DFT results

Calculations on the band of the symmetric C-H stretch of CH3 bonded to Sn (2 modes per cell) at the reacting site after the step O-SnMe3* + H2O → O-SnMe2(OH)* + CH4 (earlier: SnMe4 binds at O-H and loses Me as CH4) on amorphous InGaZnO$_4$ surface model (OH coverage = 6.9 nm⁻²) (cell area 1.2 nm²) with DFT-PBEsol (remark: not checked against measurements; one small patch, and a learned potential made the glass; another conformer than in r2SCAN+rVV10; the product may have lower forms) yield an out-of-plane IR intensity per cell of 3.4 km/mol.